First-principles data

trigonal MgGeN$_{2}$ (space group #156) / DFT (PBEsol) (remark: without LO-TO splitting) / ω$_{max}$(Γ): 817 cm-1
ZrHfO4 (space group P4/mmm) / DFT (PBEsol) (remark: without LO-TO splitting) / ω$_{max}$(Γ): 684 cm-1